Simulation summary

gaseous GeF4(NH3)⁻, doublet, in loosely held pieces, anion of: amminetetrafluorogermanium / ωB97X-D3(BJ) / closest Ge-F distance 1.773 Å / internuclear separation R(Ge–N) 3.757 Å
electron-induced loss of a singly charged iodine cation from gas-phase SiF₂ClI leaving neutral SiF₂Cl and 2 free electrons / ωB97M-V//ωB97X-D3(BJ) (remark: not checked against measurements) / reaction threshold energy from thermochemistry at 0 K 13.61 eV
RuO₄ on hydroxyl-covered monoclinic HfO₂ (1̄11) with μ1-OH, bridging OH and H₂O densities of 2.3, 2.3 and 2.3 nm⁻², respectively, molecular adsorption, coverage 0.76 nm⁻² / HSE06-D3//r²SCAN+rVV10 (remark: not checked against measurements; a bond of the surface opens) / adsorption energy (negative if bound) -0.66 eV
amorphous SiO₂ with 4.1 OH/nm², reaction O-H* + Zr(NMe2)4 → O-Zr(NMe2)3* + HNMe2 (Zr(NMe2)4 = tetrakis(dimethylamido)zirconium) at a full inhibitor layer of bis(dimethylamino)dimethylsilane (bound by SiMe2(NMe2)2 + H* → SiC4H12N* + C2H7N; 2.1 per nm²), 1.45 nm² supercell / ωB97M-V//r²SCAN+rVV10 (remark: not checked against measurements; one patch of a glass that a learned potential made; the slab has a lower form) / ΔE_TS (vs. separated reactants) -0.39 eV / barrier height measured from the adsorbed state 0.42 eV / reaction energy to the adsorbed products, relative to the separated reactants -1.66 eV / net reaction energy with reactants and products at infinite separation -1.03 eV
electron-induced loss of a singly charged fluorine cation from gas-phase RhF₂(NH₂) leaving neutral RhF(NH₂) and 2 free electrons / B2GP-PLYP-D3(BJ)//ωB97X-D3(BJ) (remark: not checked against measurements; a ground state's spin is unsure) / reaction threshold energy from thermochemistry at 0 K 20.81 eV
gas-phase dissociative electron attachment e⁻ + MeSH → CH3⁻ + SH, parent molecule: methanethiol / CCSD(T)//ωB97X-D3(BJ) (remark: not checked against measurements) / reaction threshold energy from thermochemistry at 0 K 3.04 eV
4H-SiC (P6₃mc), N_{C}-V_{C} complex, 4H phase, +1 charge state, occupying two C sites, one coordinated by 4 Si at 1.89 Å and the other by 4 Si at 1.88–1.90 Å / DFT (r2SCAN) / q_Bader(Si) for one atom 3.3 Å from the defect center (lower of 2 distinct values at this distance) 1.98 e / Si QTAIM charge (single atom, 3.3 Å from the defect centre, higher-valued of 2 site types there) 2.78 e / 2-atom average QTAIM charge for the lower-valued of 2 kinds of C site 4.0 Å from the defect centre -2.73 e / C Bader charge averaged over 2 atoms of the type with the higher signed value among 2 types 4.0 Å from the defect center -2.63 e / mean QTAIM charge q(C) of 2 atoms 4.4 Å from the centre of the defect -2.74 e
polar orthorhombic (Pca21) ZrO2 with Ce on 6.25% of the cation sites, with the dopants filling adjacent cation planes in turn, normal to the polar phase's c axis, stress-free, Zr30Ce2O64 cell, uniform polarization reversal through the tetragonal structure / r²SCAN+rVV10 / average volume per cation in the transition-state structure 34.41 Å³ / computed band gap (at the transition state) 2.53 eV
gaseous Zn(OH)2, name: dihydroxozinc / ωB97X-D3(BJ) / Zn(center)–O(ligand) distance 1.769 Å / O–Zn–O angle 175 degrees
ScAl (Pm-3m), Sc vacancy / DFT (r2SCAN) (remark: not checked against measurements) / activation volume for migration 9.7 Å³ / harmonic transition state theory (hTST) attempt frequency 14 THz / magnitude of the unstable-mode frequency at the saddle point 2.9 THz
bare α-Al2O3(0001), surface Al atom (bonded to 6 O; 0.7 Å below the adsorbate-free surface's top heavy atom) beside reacted SiH3Cl (split into SiH3 (on O) and Cl (on Al)), coverage 0.73 per nm² / r²SCAN ΔSCF on r²SCAN+rVV10 geometries (remark: its lab check passed, but had no case like this; its calibration, in a metal, may not carry over; other products may be lower) / Al 2p3/2 XPS peak position on a binding-energy scale zeroed at the adsorbate-free surface's vacuum level and calibrated with one measured line 78.75 eV
Ca₄Ni₄Ge₃ (Cmcm), r2SCAN-optimized geometry with lattice parameters a < b < c / DFT (PBEsol) / G/A (ballistic) across (001) 0.306 ×10¹⁵ S/m² / G/A (ballistic) across (100) 0.521 ×10¹⁵ S/m² / G/A (ballistic) across (010) 0.0971 ×10¹⁵ S/m² / G/A (ballistic) across (110) 0.488 ×10¹⁵ S/m² / G/A (ballistic) across (101) 0.523 ×10¹⁵ S/m² / G/A (ballistic) across (011) 0.177 ×10¹⁵ S/m²
the reaction MoOCl2* → MoCl2* + O* on Si-terminated tetragonal MoSi2(112) / rev-vdW-DF2 (remark: this method puts whole depositions too far uphill) / reaction energy at infinite separation of the adsorbed species -0.62 eV
CN substituting for Se in freestanding monolayer 2H-MoSe₂ / r²SCAN+rVV10 (remark: such values missed their lab check) / (+/0) thermodynamic transition level above the valence band edge 0.71 eV / (+/0) thermodynamic transition level below the conduction band edge 0.86 eV / position of the +1/0 defect transition level relative to E_vac -4.87 eV / (0/-) thermodynamic transition level above the valence band edge 1.46 eV / (0/-) thermodynamic transition level below the conduction band edge 0.11 eV / position of the 0/-1 defect transition level relative to E_vac -4.12 eV
gas-phase reaction S(OiPr)2 → SH(OiPr) + Me2CO / ωB97M-V//PBE0-D3(BJ) (remark: not checked against measurements) / ΔH_298K for the reaction 5.5 kJ/mol / ΔG_r at 298 K and 1 bar -54 kJ/mol / ΔG_r at 500 K and 1 bar -95 kJ/mol / ΔG_r at 700 K and 1 bar -136 kJ/mol
nitrogen substituting for oxygen in amorphous gallium zinc oxide with Ga:Zn = 1:1, O site, d(O–Ga) = 1.84, 1.89 Å and d(O–Zn) = 1.91 Å in the pristine structure, E_F = E_CBM, chemical potentials from ½N₂ and ½O₂ / DD-PBE0 (remark: a learned potential made the glass; not checked against measurements, and a related check on crystals missed; one site in one model) / energy of formation for charge state +1 6.41 eV / energy of formation for charge state -1 2.67 eV
the gas-phase dissociative electron attachment e⁻ + NbF → Nb⁻ + F / r²SCAN-D4//ωB97X-D3(BJ) (remark: not checked against measurements; an atom's spin-orbit lowering may be too small) / reaction threshold energy from thermochemistry at 0 K 5.37 eV
the reaction CH3CH2CH2* → CH3CH2CH* + H* on Ni-terminated δ-Ni2Si(100) (axes b < a < c) / r²SCAN+rVV10//rev-vdW-DF2 (remark: the same calculation in rev-vdW-DF2 missed its lab check) / E_a from the adsorbed reactant 0.66 eV
dissociation of Ni(acac)2* into Ni(CH₃C(O)CHC(CH₂)O)(acac)* and H* on the Ni(111) surface, acac: acetylacetonate / harmonic transition-state theory on RPBE//rev-vdW-DF2 / log₁₀(k_−1/s⁻¹), reverse step, per site with θ = 1 for each reacting adsorbate, T = 300 °C 7.3 / log10 of the reactive sticking probability at 300 °C -23.0
t-ZrO₂ (space group P42/nmc) with uncompensated vacancies on 3.12% of the O sublattice, σ = 0, Zr₃₂O₆₂ supercell / DFT (r2SCAN) (remark: not checked against measurements) / computed band gap (counting any defect levels) 1.33 eV
gas-phase dissociative ionization e⁻ + GeMe(NH2)2 → GeMe(NH2)⁺ + NH2 + 2 e⁻ / r²SCAN-D4//ωB97X-D3(BJ) (remark: not checked against measurements) / reaction threshold energy from thermochemistry at 0 K 9.96 eV
the reaction SiHCl* → SiH* + Cl* on Si-terminated C49-TiSi2(021) (axes a < c < b) / RPBE//rev-vdW-DF2 (remark: not checked against measurements) / reaction energy at infinite separation of the adsorbed species -0.45 eV
a-In–Ga–Zn–O with cation ratio In:Ga:Zn = 4:2:3, O atom (of those within 4 Å) whose 1s level changes most at an O vacancy holding one H (charge -1; with two electrons trapped on metals) / LAK ΔSCF on r²SCAN geometries (remark: not checked against measurements; a learned potential made the glass; most sites may ionize in a larger cell; some sites include a lasting rearrangement of the glass; most sites are probably less stable than at charge +1) / 1σ spread of the O 1s core-level binding-energy shift over 15 sites 0.56 eV
reaction Cu(dmap)2* → Cu(dmap)* + dmap* on Al-terminated θ-CuAl2(001) precovered with 1.1 dmap per nm², 1.83 nm² cell, dmap: 1-dimethylamino-2-propoxide / harmonic transition-state theory on RPBE//rev-vdW-DF2 (remark: the surface itself rearranges; may be too fast, as any rise to the separated fragments isn't counted) / log10 of the forward rate coefficient in s⁻¹ at 200 °C 10.8 / log10 of the forward rate coefficient in s⁻¹ at 300 °C 11.1 / log10 of the forward rate coefficient in s⁻¹ at 400 °C 11.3 / common logarithm of the reaction probability per surface collision from the gas phase at 300 °C, layer blocking not included 0.0